Computed values

formula & space group & case & method & remark & result & expt. \\
\hline
NiCoGeSi & P4mm & (110) surface plane, 4.4 Å thick film & LDA & - & surface energy 1.38 J/m² & - \\
rosiaite-type calcium metaantimonate & - & (11-20) surface plane, 7.9 Å thick film & PBEsol & - & surface energy 1.41 J/m² & - \\
LiSi2N3 & Cmc2_1 & (110) surface plane, 9.1 Å thick film & PBE+D3(BJ) & - & valence band maximum below the vacuum level 5.64 eV & - \\
LaOI (lanthanum oxyiodide) & P4/nmm & neutral iodine vacancy defect (VI), 24-atom cell, chemical potentials of the pure elements & PBE+D3(BJ) & - & defect formation energy 3.96 eV & - \\
SnPb2S2Se & P3m1 & - & HSE06@PBE & - & calculated band gap 0.46 eV & - \\
Ni7Si4 & P-6m2 & Al substituting for Si (3-fold site), 25% Al & revPBE & doubtful: the average over energy may be far from the value at the Fermi level itself, and can even change the other way & mean density of states in a window of roughly ±0.4 eV centred on E_F 0.530 states/eV per atom & - \\
LiZnP (lithium zinc phosphide) & F-43m & gallium-for-zinc substitution (GaZn), x_Ga = 12.5% & PBEsol & - & calculated largest eigenvalue gap in the neighborhood of the Fermi level 0.983 eV; calculated E_gap (HOMO-LUMO) 0.000 eV & undoped LiZnP (half-Heusler, F-43m): band gap 2.04 eV \\
Pb2SiGeO8 & Pm & - & MACE-MPA-0 (machine-learned potential) & - & K_0 154 GPa & - \\
tetragonal zirconium oxide & - & (100) surface plane, 5.4 Å thick film & r2SCAN & doubtful: it includes the strain energy of another functional's geometry & surface energy 1.88 J/m² & ZrO2 (tetragonal, P42/nmc): mean surface energy 0.9 J/m² (nanostructure, surface enthalpy, nanocrystalline samples, area from XRD crystallite size, oxide melt solution calorimetry) \\
Al4P3N & P-43m & - & PET-OMat-S (machine-learned potential) & - & aggregate compressional wave velocity V_P 8.260 km/s; transverse acoustic velocity v_T in polycrystalline form 4.656 km/s; elastic Debye temperature θ_D 591.3 K & - \\
RbH2CdOI3 & Cc & - & PBEsol & - & E_f -1.11 eV/atom & - \\
NbTiZr4Hf2O16 & Imm2 & - & WC & doubtful & mean density of states in a window of roughly ±0.4 eV centred on E_F 0.210 states/eV per atom; spin polarisation in the vicinity of the Fermi level 56.95 % & - \\
ordered Sb2S1.5Te1.5 & C2/m & - & PET-OMAD-S (machine-learned potential) & without LO-TO splitting & maximum zone-center phonon frequency (no LO-TO splitting) 238 cm-1 & - \\
B20 cobalt monosilicide & - & indium-for-silicon substitution (InSi), 1 out of 16 & PET-OMat-S+D3(BJ) (machine-learned potential) & - & substitution energy E_sub 2.74 eV & - \\
MoW2SnS8 & P3m1 & neutral sulfur vacancy defect (VS) (site 6 of 8), 36-atom cell, chemical potentials of the pure elements & PBE & doubtful: it includes the strain energy of another functional's geometry & defect formation energy 3.01 eV & - \\
Sc3Sb3SeS2Te6 & - & sheet & RPBE & doubtful: it includes the strain energy of another functional's geometry & alloy formation energy referenced to the corresponding ScSbSeTe2 and ScSbSTe2 sheets 0.451 meV atom⁻¹ & - \\
GdFeO3-type barium zirconium sulfide & - & (001) surface plane, 3.5 Å thick film & PBE & - & surface energy 0.78 J/m² & - \\
Ga4Pt & Ccce & (110) surface plane, 5.0 Å thick film & PBEsol & doubtful & mean density of states in a window of roughly ±0.2 eV centred on E_F 0.382 states/eV per atom & - \\
TiTaNb4N6 & P3m1 & C substituting for N (site 1 of 6), 5.56% C & r2SCAN & - & mean density of states in a window of roughly ±0.4 eV centred on E_F 0.296 states/eV per atom & - \\
SnZrSe4 & - & sheet & PBEsol & doubtful & work function 5.82 eV & - \\
Bi2O2Se & I4/mmm & neutral O vacancy, 25-atom cell & PBEsol & - & mean outward NN displacement Δr around the defect -0.037 Å; maximum host-atom displacement Δr_max 0.042 Å & - \\
GaBP2 & P-4m2 & - & HSE06 & - & calculated band gap 1.11 eV & - \\
SnPbSTe & R3m & (11-20) surface plane, 4.4 Å thick film & PBE & - & surface energy 0.13 J/m² & - \\
Ag3Al & Pm-3m & - & PBE & - & unit-cell edge length a 4.093 Å & - \\